First-principles data

Compound & Symmetry & Case & Functional & Remark & Result \\
\hline
B32 LiZn & - & Cd_Zn, 1/16 substitution & GGA-PBEsol & - & cell length a 6.100 angstrom; average distance from the dopant site to its 8 nearest neighbors 2.725 angstrom; lattice volume change on a per-atom basis 1.920 % \\
Ni-Cu-In-Au compound Ni6CuInAu4 & Pmm2 & - & GGA-PBE & - & D(E) averaged from about 0.4 eV below to about 0.4 eV above EF 0.874 states/eV per atom \\
NbMo2CN2 & P3m1 & neutral Mo vacancy (next to 6 N), 24-atom cell, from the pure elements & r²SCAN & - & formation energy E_f 1.8 eV \\
Nb4NiSi & P4/mcc & - & LAK & doubtful: it includes the strain energy of another functional's geometry & enthalpy of formation -0.3 eV/atom \\
ordered Al0.5Ga0.5Cl3 & - & Pb_Ga in a sheet, 1/4 substitution & GGA-PBEsol & - & cell length a 6.103 angstrom; z_max − z_min of the atomic positions 2.903 angstrom; average distance from the dopant site to its 6 nearest neighbors 2.678 angstrom; relative variation of the area per atom 4.054 % \\
TiNbVTaO8 & Pm & - & GGA-PBEsol & doubtful: the cell and its end members may not have kept one structure & excess enthalpy over a mechanical mixture of Pm TiNb2TaO8 and Pm TiV2TaO8 -15.63 meV atom⁻¹ \\
CdZn4S4Te & R3m & - & PET-OMAD-S+D3(BJ) (machine-learned potential) & - & C44 19.13 GPa \\
GaP (gallium phosphide) & - & Si_Ga, 6.25% Si doping & GGA-PBEsol & - & cell length a 5.423 angstrom; average distance from the dopant site to its 4 nearest neighbors 2.277 angstrom; lattice volume change on a per-atom basis -0.871 % \\